Calculated properties

B4 Er1 Fe3 O12 in R32 | r2SCAN+U shifted to the HSE06 gap | long-wavelength index of refraction 1.92 | high-frequency dielectric constant 3.67 | RI at 589 nm 1.97 | zero-frequency electronic birefringence Δn(0) 0.075 | birefringence at a wavelength of 589 nm 0.082 | Abbe number V_d 23
Na1 O7 S2 Tl1 in P-1 | r²SCAN | average Bader volume per Na atom 8.7 Å^3 | average Bader volume per Tl atom 29.3 Å^3 | average Bader volume per S atom 3.8 Å^3 | average Bader volume per O atom 16.5 Å^3